HSE06@PBE predicts that the (001) surface of Al4GeO8 (space group C2/m) (15.2 Å film) has an ionization potential of 7.9 eV. PBE+D3(BJ) predicts that TiSn2Se6 (space group R-3, #148) has a lattice constant a of 6.586 Å, a lattice constant c of 17.24 Å, a density of 5.841 g/cm³, a mean distance to the nearest neighbour of 2.617 Å and a mean spacing of the layers of 5.745 Å.